When Zr on Al's site next to Zr on Al's site in wurtzite AlN in P63mc (charge +1, spin 1/2, about Cs symmetry, nucleus: N with 3 Al at 1.87 to 1.89 Å and 1 Zr at 2.09 Å, 2.09 Å from the atom with the most spin, mean of 2 alike) is calculated with DFT-HSE06, the ¹⁴N Fermi contact hyperfine constant is 7.64 MHz, the nitrogen-14 anisotropic hyperfine parameter (A∥ − a)/2 is 1.71 MHz, the e²Qq/h (¹⁴N) is -0.97 MHz, the electric field gradient asymmetry parameter is 0.13, the N↑ − N↓ in the atom's Voronoi cell is 0.034 electrons and the l = 0 projected spin population in the atom's PAW sphere is 0.003 electrons.
We ran PBEsol on HSE06 geometries on Re substituting for Si (ReSi) in beta-Si₃N₄ (charge +2, spin 1/2, about Cs symmetry, nucleus: N with 2 Si at 1.79 Å and 1 Re at 1.87 Å, 1.87 Å from the atom with the most spin) and found that its ¹⁴N Fermi contact hyperfine constant is 2.05 MHz, its nitrogen-14 anisotropic hyperfine parameter (A∥ − a)/2 is 8.18 MHz, its e²Qq/h (¹⁴N) is -1.38 MHz and its N↑ − N↓ in the atom's Voronoi cell is 0.159 electrons.
When the Fe–Li complex (FeGa–LiGa) in α-GaN (charge -1, spin 3, about Cs symmetry, nucleus: N with 1 Fe at 1.88 Å, 2 Ga at 1.90 Å and 1 Li at 2.00 Å, 1.88 Å from the atom with the most spin) is calculated with r²SCAN on HSE06 geometries (remark: a state with opposed spins is lower; not HSE06's ground state; in a test radical the isotropic part was over 25% off the all-electron value), the ¹⁴N Fermi contact hyperfine constant is 6.08 MHz and the nitrogen-14 anisotropic hyperfine parameter (A∥ − a)/2 is -0.82 MHz.
We ran PBEsol on HSE06 geometries on O on N's site next to a vacancy of B in BN in F-43m (charge 0, spin 1, about C3v symmetry, nucleus: N with 4 B at 1.56 to 1.58 Å, 2.46 Å from the atom with the most spin, mean of 3 alike) and found that its ¹⁴N Fermi contact hyperfine constant is 2.57 MHz, its nitrogen-14 anisotropic hyperfine parameter (A∥ − a)/2 is 1.14 MHz, its e²Qq/h (¹⁴N) is 0.14 MHz and its N↑ − N↓ in the atom's Voronoi cell is 0.036 electrons.